Simulation summary

Formula, Symmetry, System, Theory, Remark, Al 2p XPS chemical shift relative to the defect-free host [eV]
alpha-aluminum oxide, R-3c, "interstitial hydrogen atom paired with an interstitial hydrogen atom, charge +2, atom: Al with 6 O at 1.80 to 2.02 Å, part of the defect", PBEsol ΔSCF on r²SCAN geometries, "such values missed their lab check, which had only other elements", 1.01